First-principles data

Formula & Symmetry & System & Method & Remark & log10 of the fluorine solubility (atoms per host atom) at 100 °C & log10 of the fluorine solubility (atoms per host atom) at 400 °C & log10 of the fluorine solubility (atoms per host atom) at 800 °C \\
\hline
titanium aluminide & P4/mmm, no. 123 & F interstitial ($\mathrm{F_{i}}$), under 1 bar each of HF and H2, if no compound forms & DFT (r2SCAN) & not checked against measurements; run without spin, though r2SCAN would give the crystal moments & -14.2 & -10.0 & -7.9 \\
W & Pm-3n & F trapped at a vacancy, the lowest of the inequivalent W sites, vacancies in equilibrium, under 1 bar each of HF and H2, if no compound forms & RPBE on rescaled r2SCAN geometries & not checked against measurements & -76.2 & -43.9 & -28.9 \\
Ru$_2$Al$_3$ & I4/mmm, no. 139 & F interstitial ($\mathrm{F_{i}}$), under 1 bar each of HF and H2, if no compound forms & DFT (r2SCAN) & not checked against measurements & -37.4 & -22.5 & -15.5 \\
rhodium metal & Fm$\bar{3}$m, no. 225 & F–vacancy complex, vacancies in equilibrium, under 1 bar of F2, if no compound forms & RPBE on rescaled r2SCAN geometries & not checked against measurements & -20.5 & -12.3 & -8.5 \\
platinum & Fm$\bar{3}$m, no. 225 & F–vacancy complex, vacancies in equilibrium, under 1 bar each of HF and H2, if no compound forms & RPBE on rescaled r2SCAN geometries & not checked against measurements; run without spin, though r2SCAN would give the crystal moments & -48.2 & -28.3 & -19.0 \\
PtAl2 & Fm-3m & interstitial F, under 1 bar of F2, if no compound forms & DFT (r2SCAN) & not checked against measurements; a lower, broken-up form of the interstitial isn't counted; beyond the dilute limit, so only a formal value & 20.9 & 10.2 & 5.2 \\
titanium disilicide & Cmcm, no. 63 & F interstitial ($\mathrm{F_{i}}$), under 1 bar each of HF and H2, if no compound forms & r2SCAN+rVV10 on rescaled r2SCAN geometries & not checked against measurements & -46.3 & -27.7 & -19.0 \\